Computed values

Compound & Symmetry & Case & Functional & Remark & Result \\
\hline
α-cristobalite SiO$_2$(101) with a single-silanol density of 4.9 nm⁻² & - & band of the skeletal bend at CH bonded to two C and Ru (mixed with the antisymmetric Ru-C stretch of CH bonded to two C and Ru; the lower in wavenumber of 2 such; 2 modes per cell) at the reacting site before the step O-Ru(C5H5)* + H2O + H2O → O-Ru(OH)* + CpH + H2O (earlier: RuCp2 binds at O-H and loses Cp as CpH), 1.6 nm² cell & rev-vdW-DF2 & not checked against measurements & IR band intensity per simulation cell (electric field along the surface normal) 1.8 km/mol \\
ZrB$_2$ (zirconium diboride) & P6/mmm, #191 & point defect $\mathrm{Fe_{Zr}}$ & r2SCAN meta-GGA & not checked against measurements; may not be converged with the cell's size & dissolution energy of Fe with elemental bulk Fe and Zr as reference states 3.98 eV \\
Mo$_3$Si (trimolybdenum silicide) & Pm-3n, #223 & vacancy-mediated Au diffusion, on Mo's site, paired with a vacancy of Mo & optB86b-vdW on r²SCAN geometries & the same calculation in r2SCAN missed its lab check; an upper bound & activation energy of diffusion at a fixed vacancy concentration 1.46 eV \\
bare (110)-oriented Mo & - & band of the rock of CH3 bonded to three Mo (mixed with the symmetric Mo-C stretch of CH3 bonded to three Mo; the lower in wavenumber of 2 such; one mode per cell) at the reacting site after the step NMe2* → NMe* + CH3* (earlier: NMe2 is adsorbed alone), 1.1 nm² cell & rev-vdW-DF2 & such values missed their lab check in r2SCAN+rVV10; the product may have lower forms & wave number (harmonic) 452 cm^-1 \\